Computed values

PbSiGe2 (P3m1), neutral Pb vacancy (V_Pb) (next to 4 Ge), 32-site supercell, all Δμ = 0 relative to the elemental phases | DFT (PBE) | formation energy E_f 0.62 eV
ScAlN2 (P3m1), neutral Sc vacancy, 36-atom cell, from the pure elements | DFT-LDA (remark: doubtful: it includes the strain energy of another functional's geometry) | formation energy E_f 10.89 eV
Al4CuRu (R-3m), neutral Cu antisite on the Ru site (Cu_Ru), 24-site supercell, all Δμ = 0 relative to the elemental phases | DFT (PBEsol) | formation energy E_f 0.31 eV
lanthana (La2O3) (P-3m1), neutral La self-interstitial (La_i), -1% biaxial (0001) strain, 30-atom supercell, La-rich conditions | revPBE+D3(BJ) (remark: doubtful: it includes the strain energy of another functional's geometry) | formation energy E_f 5.64 eV
cobalt orthosilicate (Co2SiO4) (Fd-3m), neutral Co vacancy (V_Co), 28-site supercell, all Δμ = 0 relative to the elemental phases | r2SCAN meta-GGA (remark: doubtful: it includes the strain energy of another functional's geometry) | formation energy E_f 0.73 eV
Bi2Te2Se, neutral Te-on-Se antisite in a sheet, under -1% of biaxial strain in its plane, 35-atom cell, from the pure elements | DFT-LDA (remark: doubtful: it includes the strain energy of another functional's geometry) | formation energy E_f 0.58 eV
PtZrSe3Te (P3m1), neutral Pt vacancy (V_Pt), 24-site supercell, all Δμ = 0 relative to the elemental phases | MACE-MPA-0 (machine-learned potential) (remark: doubtful: it includes the strain energy of another functional's geometry) | formation energy E_f 2.85 eV
ordered Hf0.5Zr0.5O2 (P-4m2), neutral Zr vacancy (V_Zr), 24-site supercell, all Δμ = 0 relative to the elemental phases | SCAN (remark: doubtful: it includes the strain energy of another functional's geometry) | formation energy E_f 16.83 eV
tin disulfide (SnS2) (I-42d), neutral S vacancy (V_S), in the tin-rich limit, using a cell of 30 atoms | r2SCAN meta-GGA | formation energy E_f 0.54 eV
K2NiF4-type rubidium tetrachlorocadmate, neutral Cd self-interstitial (Cd_i), 35-site supercell, all Δμ = 0 relative to the elemental phases | DFT-LDA (remark: doubtful: it includes the strain energy of another functional's geometry) | formation energy E_f 1.05 eV
ordered PtGe0.25Si0.75 (Pmc21), neutral Pt self-interstitial (Pt_i), 32-site supercell, all Δμ = 0 relative to the elemental phases | r2SCAN meta-GGA (remark: doubtful: it includes the strain energy of another functional's geometry) | formation energy E_f 1.09 eV
zinc oxide (ZnO) (P42/mnm), neutral Zn vacancy (V_Zn), +3% biaxial (001) strain, 32-atom supercell, O-rich conditions | SevenNet-0 (machine-learned potential) | formation energy E_f 2.22 eV
rubidium niobate (RbNbO3) (P4mm), neutral Rb self-interstitial (Rb_i), 30-site supercell, all Δμ = 0 relative to the elemental phases | RPBE (remark: doubtful: it includes the strain energy of another functional's geometry) | formation energy E_f 3.27 eV
Cd3SSeTe (P3m1), neutral Cd self-interstitial (Cd_i), 24-site supercell, all Δμ = 0 relative to the elemental phases | PBE+D3(BJ) (remark: doubtful: it includes the strain energy of another functional's geometry) | formation energy E_f 1.69 eV
ordered Ta0.5Nb0.5W2.5Mo0.5 (R3m), neutral W vacancy (V_W) (next to 1 Mo, 1 Nb, 3 Ta and 9 W), 32-site supercell, all Δμ = 0 relative to the elemental phases | DFT (PBEsol) | formation energy E_f 3.71 eV
Al2NiLi (Fm-3m), neutral Li vacancy (V_Li), 32-site supercell, all Δμ = 0 relative to the elemental phases | AM05 (remark: doubtful: it includes the strain energy of another functional's geometry) | formation energy E_f 0.45 eV